| Formula | Space group | Method | Atomic volume [Å3/atom] |
|---|---|---|---|
| orthorhombic Ti2MoNi | Cmmm | EAM (force field) | 15.5 |
| rhombohedral Y2GaC | R-3m | PET-OMat-S (machine-learned potential) | 21.4 |